Computed values

compound & symmetry & case & functional & remark & result \\
\hline
tetragonal DyPS4 & I41/acd, #142 & Y on the Dy site (Y_Dy), 8b (0 0.25 0.12), allowed μ_i giving the lowest defect E_form & r2SCAN with HSE06 band edges & - & charge-state 0 formation energy (E_F at the VB maximum) -0.06 eV \\
hexagonal BN & - & N on the B site (N_B) & r2SCAN+rVV10 with HSE06 band edges & further charges may be stable; The perfect crystal gains by a distortion that a defect or a carrier set off in another calculation, so it is probably unstable at 0 K, and these numbers are for the undistorted form & number of unpaired electrons (q = +2) 0.00; number of unpaired electrons (q = +1) 1; number of unpaired electrons (q = 0) 0.00 \\
ZnSn0.25Si0.75P2 & I-42d, #122 & randomly mixed alloy & r²SCAN & - & V/N 19.8 Å^3/atom \\
tetragonal AgCuCdSiTe4 & I-4, #82 & Sr on the Ag site (Sr_Ag) & r2SCAN+rVV10 with HSE06 band edges & - & (+1/0) defect level above the top of the valence band 1.15 eV; (+1/0) defect level below the bottom of the conduction band 0.01 eV \\